Calculated properties

Within r2SCAN + spin-orbit coupling, HfNbMnFe (No. 99) is found to have a μ_orb of Hf (spins ∥ c) of -0.017 Bohr magnetons, a μ_orb of Fe (spins ∥ c) of 0.024 Bohr magnetons, a Hf orbital magnetic moment (spin quantization axis along [110]) of -0.013 Bohr magnetons, a Nb orbital magnetic moment (spin quantization axis along [110]) of -0.004 Bohr magnetons and a Fe orbital magnetic moment (spin quantization axis along [110]) of 0.020 Bohr magnetons.
Within DD-RSH-CAM, the point defect V_O in double perovskite Ba2ScSbO6 (remark: further charges may be stable) is found to have a transition level ε(2+/0) measured from the VBM of 3.34 eV and a transition level ε(2+/0) measured down from the CBM of 3.50 eV.
V3Cr2Ga2 (No. 12) was studied in r2SCAN + spin-orbit coupling, where its magnetic anisotropy energy density equals 0.068 MJ/m³ and its E_MAE equals 0.0080 meV per magnetic atom.
Within r2SCAN + spin-orbit coupling, Zr6MnBi2 (P-62m) is found to have a magnetic anisotropy energy density of 0.16 MJ/m³ and an E_MAE of 0.21 meV per magnetic atom.
Mg2IrZn6 (No. 136) was studied in DFT-r2SCAN, where its principal component of the electric field gradient at the iridium site equals -3.37 ×10²¹ V/m² and its η of the EFG at Ir equals 0.66.
Nb2RuIr5 (Pbam) was studied in DFT-r2SCAN, where its principal component of the electric field gradient at the ruthenium site equals -2.04 ×10²¹ V/m².
Within r2SCAN + spin-orbit coupling, NiRh2Pt9 (No. 123) is found to have a magnetic anisotropy energy density of -1.31 MJ/m³ and an E_MAE of -0.48 meV per magnetic atom.
Hf on Al's site next to N on O's site in rhombohedral LaAlO3 (R-3c) was studied in DFT-HSE06 (remark: Hf_Al–N_O(+5) is lower with its parts further apart; Hf_Al–N_O(+5) may not be converged; Hf_Al–N_O(+4) has rearranged away from the named sites; Hf_Al–N_O(+4) may not be converged), where its transition level ε(5+/4+) measured from the VBM equals 0.24 eV and its transition level ε(5+/4+) measured down from the CBM equals 5.23 eV.
Free holes in CaIrIn4 (No. 51) was studied in HSE06 + spin-orbit coupling, where its Seebeck coefficient at 900 K and a carrier concentration of 1e+18 cm⁻³ equals 4 μV K⁻¹, its Seebeck coefficient at 900 K and a carrier concentration of 1e+19 cm⁻³ equals 4 μV K⁻¹, its Seebeck coefficient at 900 K and a carrier concentration of 1e+20 cm⁻³ equals 3 μV K⁻¹ and its Seebeck coefficient at 900 K and a carrier concentration of 1e+21 cm⁻³ equals 0 μV K⁻¹.
Within HSE06 + spin-orbit coupling, free holes in La2Te4O11 (No. 15) is found to have a maximum PF/τ at 300 K of 5.4 ×10¹⁰ W/(m K² s), a maximum PF/τ at 600 K of 8.9 ×10¹⁰ W/(m K² s) and a maximum PF/τ at 900 K of 11 ×10¹⁰ W/(m K² s).
Within DFT-r2SCAN, recoil-free γ-ray resonance absorption by gold-197 in AgAuP4 (No. 65) is found to have a nuclear quadrupole splitting of Au of 4.38 mm/s, a principal component of the electric field gradient at the gold site of 41.3 ×10²¹ V/m² and a η of the EFG at Au of 0.00.
C5H4ClNO2 (No. 14) was studied in r2SCAN+rVV10 shifted to the HSE06 gap, where its V_d equals 13.
Within DFT-r2SCAN, Pd2PtGe (Fmmm) is found to have a principal component of the electric field gradient at the platinum site of -18.0 ×10²¹ V/m² and a η of the EFG at Pt of 0.54.
NbNiSi2 (No. 129) was studied in r2SCAN + spin-orbit coupling, where its magnetic anisotropy energy density equals 0.33 MJ/m³ and its E_MAE equals 0.11 meV per magnetic atom.
Within r2SCAN with HSE06 band edges, the point defect Ti_Hf in Hf3TiO8 (No. 121) (4d site at (0, 0.5, 0.25), at the chemical potential limit giving the lowest defect formation energy) (remark: further charges may be stable) is found to have a defect formation energy ΔH_D,q (q = 0, E_F = E_V) of 0.09 eV and a defect formation energy ΔH_D,q (q = -1, E_F = E_V) of 4.32 eV.
I-43d Bi4Si3O12(100) on I-42m NiSi3P4(100) was studied in r2SCAN+rVV10 with HSE06 band edges (remark: this method missed its lab check), where its conduction-band edge of Bi4Si3O12 above that of NiSi3P4 equals 1.61 eV.
Within DFT-r2SCAN, BiGa2IrO8 (Cmmm) is found to have a theoretical band gap with SOC of 0.63 eV.
EuIF (P4/nmm) was studied in r2SCAN + spin-orbit coupling, where its μ_orb of Eu (spins ∥ c) equals -0.009 Bohr magnetons, its μ_orb of I (spins ∥ c) equals 0.004 Bohr magnetons and its orbital moment of Eu for a-axis magnetisation equals -0.004 Bohr magnetons.
Hf(SO4)2 (Pnma) (at 300 K) was studied in DFT-r2SCAN, where its κ_ph ∥ a equals 1.4 W/m·K and its κ_ph ∥ b equals 1.9 W/m·K.
V3CoNi4 (No. 139) was studied in r2SCAN + spin-orbit coupling, where its magnetic anisotropy energy density equals -0.042 MJ/m³ and its E_MAE equals -0.012 meV per magnetic atom.
Within r2SCAN+rVV10, Ag2CdGeTe3Se (Cm) is found to have an Ag RMS displacement per axis at 298 K of 0.207 Å, a Cd RMS displacement per axis at 298 K of 0.165 Å, a Ge RMS displacement per axis at 298 K of 0.119 Å, a Te RMS displacement per axis at 298 K of 0.149 Å and a Se RMS displacement per axis at 298 K of 0.140 Å.
Cu2Nb8O21 (No. 12) was studied in DFT-r2SCAN, where its electron polaron effective mass equals 3.6 m0.
Holes in Al(OH)2Cl·2H2O (C2/c) was studied in HSE06 + spin-orbit coupling (remark: The holes are so heavy that they may hop rather than move in bands, which the calculation assumes), where its Seebeck coefficient at 900 K and a carrier concentration of 1e+18 cm⁻³ equals 911 μV K⁻¹, its Seebeck coefficient at 900 K and a carrier concentration of 1e+19 cm⁻³ equals 712 μV K⁻¹, its Seebeck coefficient at 900 K and a carrier concentration of 1e+20 cm⁻³ equals 514 μV K⁻¹ and its Seebeck coefficient at 900 K and a carrier concentration of 1e+21 cm⁻³ equals 316 μV K⁻¹.
Within r2SCAN+rVV10, InSe (0001) (P63/mmc) on a cubic SiC2N4 (100) substrate is found to have a shortest distance across the interface of 2.51 Å.